DFT results

Crystal	System	Method	Remark	Annealed-surface reaction energy, separated reactants to adsorbed products [eV]
amorphous SiO$_2$ with 4.1 OH per 100 Å² of surface	reaction Si(OH)(OtBu)3 → C12H27O4Si* + H* (by O-H scission, opening one of the surface's Si-O bonds; Si(OH)(OtBu)3 = tris(tert-butoxy)(hydroxy)silane), 1.45 nm² cell	rev-vdW-DF2//r²SCAN+rVV10	not checked against measurements; one patch of a glass that a learned potential made; the slab has a lower form	-1.40